Computed values

| compound | symmetry | functional | result |
|---|---|---|---|
| Zr$_2$MgCaN$_4$ | R3m | DFT (r2SCAN) | B$_0$ 170 GPa |
| ZnPt$_7$ | Fm$\bar{3}$m | DFT (r2SCAN) | volume per atom 15.0 Å^3/atom |
| La$_2$LiSbO$_6$ | P2$_1$/c | hybrid DFT (HSE06) | calculated smallest valence-to-conduction band separation at the same k-point 6.29 eV; calculated fundamental gap including spin–orbit effects 6.01 eV |
| LaBi10CuTa4O28 | P1 | HSEsol | calculated bandgap 1.25 eV |